Computed values

Al1 O3 Y1 (001) in Pnma, No. 62 | r²SCAN | surface energy σ: 1.81 J/m²